First-principles data

| Formula | Case | Theory | H-Al Mayer bond order (shorter additional bond between the two reactants) | H-Al distance (longer additional bond between the two reactants) [Å] | H-Al Mayer bond order (longer additional bond between the two reactants) | Total Hirshfeld charge on the first reactant's atoms [e] |
|---|---|---|---|---|---|---|
| post-reaction complex of the ligand exchange WH3Cl3 + AlH3 → WH4Cl2 + AlH2Cl in the gas phase | singlet | ωB97X-D3(BJ) | 0.35 | 2.11 | 0.13 | -0.21 |